Calculated properties

| Formula | Symmetry | Theory | Heat of formation [eV atom⁻¹] | experimental value |
|---|---|---|---|---|
| LiKSiF6 | P42/mmc | DFT-r2SCAN | -3.4 | - |
| PaSiSe | P4/nmm | DFT-r2SCAN | -1.1 | - |
| Ir2HfLa | Cmcm | r2SCAN+rVV10 | -0.8 | - |
| ZnCdSiO4 | I212121 | DFT-PBEsol | -1.9 | - |
| rucklidgeite (PbBi2Te4) | R-3m | vdW-DF3-opt2 | -0.3 | formation enthalpy = -168.5 kJ/mol (298 K) |
| orthorhombic FeMnP | Pnma | DFT-r2SCAN | -0.5 | - |
| PbK4F6 | R-3c | DFT-r2SCAN | -2.8 | - |
| Ga2Zr | P4/nmm | DFT-r2SCAN | -0.5 | - |
| CaPr2Pd2 | C2/m | DFT-r2SCAN | -0.6 | - |
| NaRbO | P4/nmm | r2SCAN+rVV10 | -1.3 | - |
| NaB2AsO6 | Pna21 | DFT-r2SCAN | -2.1 | - |
| Rh2BiTe2 | P63/mmc | DFT-r2SCAN | -0.3 | - |